Within RS-DDH, Pb<sub>3</sub>SrTe<sub>4</sub> [No. 65] is found to have a computed E<sub>g</sub> of 1.33 eV.
Ga<sub>4</sub>Au<sub>2</sub>YCa [No. 38] was studied in DFT-HSE06, where its computed E<sub>g</sub> equals 0.00 eV.
Within DFT-PBEsol, delafossite YCuO2 [R-3m] (-1% biaxial strain in the (11-20) plane) is found to have a lowest optical phonon frequency at Γ (imaginary shown as negative) of 121.8 cm^-1, an average electronic part of the relative permittivity of 5.094 and a long-wavelength index of refraction (isotropic average) of 2.257.
PdHf [No. 63] was studied in DFT-r2SCAN, where its density of states within about 0.2 eV of the Fermi energy equals 0.574 states/eV per atom and its mean magnitude of the group velocity on the Fermi surface equals 3.584 10⁵ m/s.
ScBaSe<sub>2</sub>F [No. 123] was studied in DFT-r2SCAN, where its computed minimum direct energy gap equals 1.543 eV.
InY<sub>2</sub> [No. 194] (ε_[1-100] = +2.4%, uniaxial) was studied in PET-OMat-S (machine-learned potential) (remark: without LO-TO splitting), where its maximum zone-center phonon frequency (no LO-TO splitting) equals 158 cm^-1.
Within MGGAC, Sn<sub>3</sub>CdCaO<sub>8</sub> [No. 8] is found to have an electron effective mass of 0.31 m0.
Within DFT-PBEsol, Mo3Rh2Co [P-6m2] is found to have a lowest optical phonon frequency at Γ (imaginary shown as negative) of 74.54 cm^-1.